When Na5SnTe (P4/mmm) is calculated with r²SCAN, the energy of formation is -0.57 eV/atom.

When Ca2PtPb (No. 123) is calculated with DFT-LDA, the energy of formation is -0.77 eV/atom.

We ran r2SCAN+rVV10 on IrSn3As3 (Cm) and found that its energy of formation is -0.22 eV/atom.

We ran r2SCANh on K2ThAs2O6 (R-3m) and found that its energy of formation is -2.27 eV/atom.

We ran HSE on Ca5As3H (No. 193) (NM calculation) and found that its energy of formation is -1.20 eV/atom.

When In2Te3Se2 (No. 12) is calculated with r2SCAN+rVV10, the energy of formation is -0.41 eV/atom.

When Co2H (Pn-3m) is calculated with r²SCAN, the energy of formation is 0.22 eV/atom.

We ran r2SCAN+rVV10 on Cd5In2Te8 (No. 119) and found that its energy of formation is -0.49 eV/atom.

We ran GGA-PBEsol on Ba2AlGeSi2 (No. 187) and found that its energy of formation is -0.46 eV/atom.

When RbCl3 (No. 194) is calculated with r2SCAN+rVV10, the energy of formation is -1.21 eV/atom.

When YMoB2 (No. 62) is calculated with r²SCAN, the energy of formation is -0.47 eV/atom.

When LiCdBi (No. 216) is calculated with r²SCAN, the energy of formation is -0.30 eV/atom.